At the r2SCAN level, Be7SiN6 [Cm, no. 8] shows a static permittivity of 13.0.